DFT results

| formula | symmetry | case | functional | remark | surface formation energy [J m⁻²] |
|---|---|---|---|---|---|
| Al4GeO8 | C2/m | (20-1) surface | DFT-r2SCAN | - | 1.1 |
| BiSc$_3$Te$_2$ | R$\bar{3}$m | (10$\bar{1}$1) surface plane | r²SCAN+rVV10 | - | 1.0 |
| Zr10In3Bi3 | P-62m | (11-22) surface | DFT-r2SCAN | - | 1.4 |
| HgSe$_3$Zn$_2$ | Cc | (010) surface plane | r²SCAN+rVV10 | - | 0.4 |
| Zr3TaCo8 | R3m | (11-20) surface | DFT-r2SCAN | - | 2.5 |
| RbTbTe2 (10-17) surface | R-3m | - | DFT-r2SCAN | - | 0.3 |
| CaCu$_2$Se$_3$SiTe | Cm | (001) surface plane | DFT-r2SCAN | may be polar | 0.7 |
| AgCd3InS5 | P1 | (01-1) surface | DFT-r2SCAN | - | 0.3 |
| Cd2ZnSe2S | Imm2 | (132) surface | r²SCAN+rVV10 | - | 0.5 |
| Ni$_6$Y$_3$Zn$_5$ | Immm | (010) surface plane, no spin | DFT-r2SCAN | - | 1.4 |
| Ga$_2$SiTe | P$\bar{4}$m2 | (001) surface plane | DFT-r2SCAN | - | 0.7 |
| Os$_2$Si$_2$Y | I4/mmm | (001) surface plane | DFT-r2SCAN | - | 1.7 |
| BeCdSn2P4 | I-4 | (121) surface | r²SCAN+rVV10 | - | 0.9 |
| GePtSc | Pnma | (101) surface plane | DFT-r2SCAN | - | 1.4 |
| MnFe3 | Pm-3n | (321) surface | DFT-r2SCAN | - | 2.5 |
| As$_6$CrFe$_2$ | P2/m | (100) surface plane | DFT-r2SCAN | - | 1.5 |
| LiO$_3$Ru | R3c | (11$\bar{2}$0) surface plane | DFT-r2SCAN | - | 1.3 |
| CuKMnSe$_3$ | P2$_1$/m | (110) surface plane | DFT-r2SCAN | - | 0.3 |
| cesium hypophosphite | Pnma | (101) surface plane | DFT-r2SCAN | - | 0.1 |
| CoSb3 | Im-3 | (100) surface, no spin | r²SCAN+rVV10 | may be polar | 1.1 |
| In$_2$O$_5$Si | C2/c | (10$\bar{1}$) surface plane | DFT-r2SCAN | - | 1.0 |
| N$_2$Ti$_2$Zr | P$\bar{3}$m1 | (0001) surface plane | DFT-r2SCAN | perhaps lowered by a distortion | 2.1 |
| AgInMg$_2$S$_4$ | Cm | (001) surface plane | DFT-r2SCAN | - | 0.5 |
| LaYAl4 | F-43m | (100) surface | DFT-r2SCAN | - | 1.3 |